RPBE//rev-vdW-DF2 predicts that the reaction NiF* → Ni* + F* on Ni-terminated δ-Ni2Si(100) (axes b < a < c) (remark: this method puts whole depositions too far uphill) has a reaction energy (each species adsorbed separately) of -0.62 eV.
r2SCAN+rVV10 predicts that the reaction SiH3* + H* → SiH2* + H2(g) (elimination from an adsorbed fragment; the group's H leaves with the other site's H) at two bonded surface atoms (Si-SiH3 and Si-H) on otherwise H-terminated Si(110) (1.25 nm² cell) (remark: not checked against measurements) has a reaction energy (to the separated products, at the best site found) of 1.62 eV.
optB88-vdW//rev-vdW-DF2 gives the reaction H2* → 2 H* on Al-terminated γ-TiAl(110) (remark: not checked against measurements) a reaction energy (each species adsorbed separately) of -1.04 eV.
rev-vdW-DF2 predicts that cyclo[C(CHC)CCCHCH]* → CCHCHC(C)CHC* on Ru(0001) (remark: not checked against measurements) has a reaction energy (each species adsorbed separately) of -0.88 eV.
optB88-vdW//rev-vdW-DF2 gives the reaction HCl* + O* → OH* + Cl* on Co(0001) (remark: not checked against measurements) a reaction energy (each species adsorbed separately) of -1.48 eV.
rev-vdW-DF2 gives the reaction Ti(CH3CH(CH3)O)4* → Ti(CH3CH(CH3)O)3(CH3C(CH3)O)* + H* on Si-terminated C54-TiSi2(111) (remark: this method puts whole depositions too far uphill) a reaction energy (each species adsorbed separately) of 0.57 eV.
RPBE//rev-vdW-DF2 gives the reaction TiCpNCl2* → TiCpCl2* + N* on N/Ti-terminated TiN(100) (remark: this method puts whole depositions too far uphill) a reaction energy (each species adsorbed separately) of 2.24 eV.
rev-vdW-DF2 predicts that the H-transfer step from adsorbed RhH(CO) to the Rh(111) surface, RhH(CO)* → Rh(CO)* + H* (remark: this method puts whole depositions too far uphill) has a reaction energy (each species adsorbed separately) of 0.02 eV.
rev-vdW-DF2//r2SCAN+rVV10 gives the etch step *ReBr2 + *Br → ReBr3(g) (the Re is an adatom, and takes Br from the terrace) on Re(0001) with 1.0 Br/nm² on the terrace (1.05 nm² cell) (remark: not checked against measurements; the initial surface has a lower form) a reaction energy (to the adsorbed products, before desorption) of 1.02 eV and a reaction energy (to the adsorbed product in its lowest form found) of 0.88 eV.
RPBE//rev-vdW-DF2 predicts that the reaction AlH(EtCp)* → AlH* + (EtCp)* on Al/Ni-terminated NiAl(110) (remark: this method puts whole depositions too far uphill) has a reaction energy (each species adsorbed separately) of 0.87 eV.
r2SCAN+rVV10 gives the reaction [C6H4N3]* + Hf(NMe2)4 → NMe2* + [C6H4N3]Hf(NMe2)3 (Hf(NMe2)4 = tetrakis(dimethylamido)hafnium) at a full inhibitor layer of benzotriazole (bound by benzotriazole + NH2* → C6H4N3* + NH3; 3.4 per nm²), less one molecule per cell, on amorphous Si3N4 with 4.3 NH2 and 4.3 NH per nm² (1.16 nm² cell) (remark: not checked against measurements; its edge-sharing tetrahedra may be unusually reactive; one patch of a glass that a learned potential made; the slab has a lower form) a reaction energy (from the separated reactants to the adsorbed products) of -1.65 eV and a reaction energy (from the separated reactants to the separated products) of -0.76 eV.
rev-vdW-DF2 predicts that the reaction Ta((CH3)3CNH2)N* → TaN* + (CH3)3CNH2* on N-terminated ε-TaN(10-11) (remark: this method puts whole depositions too far uphill) has a reaction energy (each species adsorbed separately) of -0.17 eV.
RPBE//r2SCAN+rVV10 gives the etch step (*O)3Hf(OH) + HF(g) → (*O)3HfF + H2O(g) (HF replacing OH; Hf in place of the reacting Si atom) on SiO2(101) surface in the α-cristobalite phase with a silanol number of 4.9 OH/nm² (single silanols) (1.63 nm² cell) (remark: not checked against measurements) a reaction energy (from the separated reactants to the separated products) of -0.66 eV, a reaction energy (from the separated reactants to the adsorbed products, before desorption) of -1.01 eV and a desorption energy of the gaseous product of 0.36 eV.
PBE0-D3(BJ) on r2SCAN+rVV10 geometries gives the reaction Si-O + H2O → Si-OH + H-O of one molecule with one Si-O bond in amorphous SiO2 with one OH group per six Si atoms (Si36O75H6 model) (at one 1.62 Å bond picked for a low product, with the attacked Si bonded to 4 O, and the leaving O to 2 Si at an angle of 152° to the bond) (remark: the same calculation in r2SCAN+rVV10 missed its lab check on reaction energies; the glass is a bond-switching model) a reaction energy (from the free gas and the empty glass, negative if favourable) of -0.82 eV.
RPBE//rev-vdW-DF2 gives the reaction Mo(N(CH3)2)4(NH)* → Mo(HN(CH3)2)(N(CH3)2)3N* on Mo/N-terminated β-Mo2N(001) (remark: this method puts whole depositions too far uphill) a reaction energy (each species adsorbed separately) of 0.55 eV.
optB88-vdW//rev-vdW-DF2 gives the dissociation of adsorbed CHNH2 into adsorbed CNH2 and H on the Al/Sc-terminated Al3Sc(111) surface (remark: not checked against measurements) a reaction energy (each species adsorbed separately) of 0.42 eV.